{"formula": "CaGa4O7 (calcium gallium oxide)", "sg": "C2/c", "case": "temperature: 300, mass of: Ca, mass: 137.3", "xc": "Boltzmann equation in r²SCAN, with Ca's mass set to 137.3", "directionally averaged κL at 300 K from the r2SCAN phonon BTE with one element's mass altered [W m-1 K-1]": 5.99, "lattice thermal conductivity along the most conductive direction at 300 K (BTE, r2SCAN, atomic mass of one element changed) [W m-1 K-1]": 7.67, "lowest directional κL at 300 K (r2SCAN, phonon BTE, mass of one element altered) [W m-1 K-1]": 5.00, "ratio of maximum to minimum directional lattice thermal conductivity at 300 K from the Boltzmann transport equation with r2SCAN and an altered atomic mass for one element": 1.53, "κ_lat (avg., isotopically pure, 300 K, r2SCAN-BTE, mass of one element modified) [W m-1 K-1]": 6.03, "mean phonon Γ/ω at 300 K (r2SCAN BTE, atomic mass of one species altered) [%]": 1.30}
{"formula": "CuHg2GaS4 (copper mercury gallium sulfide)", "sg": "I-4", "case": "temperature: 300, mass of: Ga, mass: 291.0", "xc": "Boltzmann equation in r²SCAN, with Ga's mass set to 291", "directionally averaged κL at 300 K from the r2SCAN phonon BTE with one element's mass altered [W m-1 K-1]": 1.08, "lattice thermal conductivity along the most conductive direction at 300 K (BTE, r2SCAN, atomic mass of one element changed) [W m-1 K-1]": 1.08, "lowest directional κL at 300 K (r2SCAN, phonon BTE, mass of one element altered) [W m-1 K-1]": 1.08, "ratio of maximum to minimum directional lattice thermal conductivity at 300 K from the Boltzmann transport equation with r2SCAN and an altered atomic mass for one element": 1.01, "κ_lat (avg., isotopically pure, 300 K, r2SCAN-BTE, mass of one element modified) [W m-1 K-1]": 1.09, "mean phonon Γ/ω at 300 K (r2SCAN BTE, atomic mass of one species altered) [%]": 3.76}
{"formula": "ILaO", "sg": "P4/nmm", "case": "temperature: 300, mass of: I, mass: 79.9", "xc": "Boltzmann equation in r²SCAN+rVV10, with I's mass set to 79.9", "directionally averaged κL at 300 K from the r2SCAN phonon BTE with one element's mass altered [W m-1 K-1]": 7.30, "lattice thermal conductivity along the most conductive direction at 300 K (BTE, r2SCAN, atomic mass of one element changed) [W m-1 K-1]": 10.38, "lowest directional κL at 300 K (r2SCAN, phonon BTE, mass of one element altered) [W m-1 K-1]": 1.13, "ratio of maximum to minimum directional lattice thermal conductivity at 300 K from the Boltzmann transport equation with r2SCAN and an altered atomic mass for one element": 9.22, "κ_lat (avg., isotopically pure, 300 K, r2SCAN-BTE, mass of one element modified) [W m-1 K-1]": 7.30, "mean phonon Γ/ω at 300 K (r2SCAN BTE, atomic mass of one species altered) [%]": 1.54}
{"formula": "Be2PbGeSb4", "sg": "I-4", "case": "temperature: 300, mass of: Pb, mass: 118.7", "xc": "Boltzmann equation in r²SCAN, with Pb's mass set to 118.7", "remark": "without scattering by electrons; metallic, and in good metals electrons carry most of the heat; the lattice part leaves out scattering by electrons, so may be too high", "directionally averaged κL at 300 K from the r2SCAN phonon BTE with one element's mass altered [W m-1 K-1]": 16.88, "lattice thermal conductivity along the most conductive direction at 300 K (BTE, r2SCAN, atomic mass of one element changed) [W m-1 K-1]": 18.02, "lowest directional κL at 300 K (r2SCAN, phonon BTE, mass of one element altered) [W m-1 K-1]": 14.60, "ratio of maximum to minimum directional lattice thermal conductivity at 300 K from the Boltzmann transport equation with r2SCAN and an altered atomic mass for one element": 1.23, "κ_lat (avg., isotopically pure, 300 K, r2SCAN-BTE, mass of one element modified) [W m-1 K-1]": 17.13, "κL along a at 300 K (BTE, r2SCAN, one element's mass modified) [W m-1 K-1]": 18.02}
{"formula": "BaMg5As4 (barium magnesium arsenide)", "sg": "P-3m1", "case": "temperature: 300, mass of: Ba, mass: 24.3", "xc": "Boltzmann equation in r²SCAN+rVV10, with Ba's mass set to 24.3", "directionally averaged κL at 300 K from the r2SCAN phonon BTE with one element's mass altered [W m-1 K-1]": 1.84, "lattice thermal conductivity along the most conductive direction at 300 K (BTE, r2SCAN, atomic mass of one element changed) [W m-1 K-1]": 1.93, "lowest directional κL at 300 K (r2SCAN, phonon BTE, mass of one element altered) [W m-1 K-1]": 1.65, "ratio of maximum to minimum directional lattice thermal conductivity at 300 K from the Boltzmann transport equation with r2SCAN and an altered atomic mass for one element": 1.17, "κ_lat (avg., isotopically pure, 300 K, r2SCAN-BTE, mass of one element modified) [W m-1 K-1]": 1.86, "mean phonon Γ/ω at 300 K (r2SCAN BTE, atomic mass of one species altered) [%]": 3.42}
{"formula": "HgBeSe2", "sg": "I-42d", "case": "temperature: 300, mass of: Hg, mass: 112.4", "xc": "Boltzmann equation in r²SCAN, with Hg's mass set to 112.4", "directionally averaged κL at 300 K from the r2SCAN phonon BTE with one element's mass altered [W m-1 K-1]": 2.14, "lattice thermal conductivity along the most conductive direction at 300 K (BTE, r2SCAN, atomic mass of one element changed) [W m-1 K-1]": 2.24, "lowest directional κL at 300 K (r2SCAN, phonon BTE, mass of one element altered) [W m-1 K-1]": 1.95, "ratio of maximum to minimum directional lattice thermal conductivity at 300 K from the Boltzmann transport equation with r2SCAN and an altered atomic mass for one element": 1.15, "κ_lat (avg., isotopically pure, 300 K, r2SCAN-BTE, mass of one element modified) [W m-1 K-1]": 2.16, "mean phonon Γ/ω at 300 K (r2SCAN BTE, atomic mass of one species altered) [%]": 3.00}
{"formula": "Ba2Zr7O16 (barium zirconium oxide)", "sg": "R-3", "case": "temperature: 300, grain: 20, mass of: Zr, mass: 178.5", "xc": "Boltzmann equation in r²SCAN, with Zr's mass set to 178.5", "directionally averaged κL at 300 K from the r2SCAN phonon BTE with one element's mass altered [W m-1 K-1]": 5.16, "lattice thermal conductivity along the most conductive direction at 300 K (BTE, r2SCAN, atomic mass of one element changed) [W m-1 K-1]": 6.35, "lowest directional κL at 300 K (r2SCAN, phonon BTE, mass of one element altered) [W m-1 K-1]": 4.56, "ratio of maximum to minimum directional lattice thermal conductivity at 300 K from the Boltzmann transport equation with r2SCAN and an altered atomic mass for one element": 1.39, "κ_lat (avg., isotopically pure, 300 K, r2SCAN-BTE, mass of one element modified) [W m-1 K-1]": 5.19, "mean phonon Γ/ω at 300 K (r2SCAN BTE, atomic mass of one species altered) [%]": 2.50}
{"formula": "AsBe2P3Sn2", "sg": "C2", "case": "temperature: 300, mass of: As, mass: 31.0", "xc": "Boltzmann equation in r²SCAN+rVV10, with As's mass set to 31", "directionally averaged κL at 300 K from the r2SCAN phonon BTE with one element's mass altered [W m-1 K-1]": 30.41, "lattice thermal conductivity along the most conductive direction at 300 K (BTE, r2SCAN, atomic mass of one element changed) [W m-1 K-1]": 31.16, "lowest directional κL at 300 K (r2SCAN, phonon BTE, mass of one element altered) [W m-1 K-1]": 29.14, "ratio of maximum to minimum directional lattice thermal conductivity at 300 K from the Boltzmann transport equation with r2SCAN and an altered atomic mass for one element": 1.07, "κ_lat (avg., isotopically pure, 300 K, r2SCAN-BTE, mass of one element modified) [W m-1 K-1]": 35.66, "mean phonon Γ/ω at 300 K (r2SCAN BTE, atomic mass of one species altered) [%]": 0.30}